Calculated properties

orthorhombic perovskite calcium ruthenium trioxide
functional: r²SCAN+rVV10
density of states within about 0.4 eV of the Fermi level: 0.325 states/eV per atom
spin polarisation near the Fermi level: -93.64 %
largest spin moment on one atom: 1.262 μB

ScNbGe in P4/nmm, (001) surface, 14.8 Å film
functional: SCAN+rVV10
density of states within about 0.2 eV of the Fermi level: 0.863 states/eV per atom

orthorhombic Zr₆N₂O(001) surface in Pnnm, no. 58, 9.7 Å slab
functional: vdW-DF2
remark: doubtful: it includes the strain energy of another functional's geometry
surface energy: 1.89 J/m²

gamma-titanium aluminide, silver substituting for titanium, substitution level 1/16
functional: HSE06
substitution energy: 1.05 eV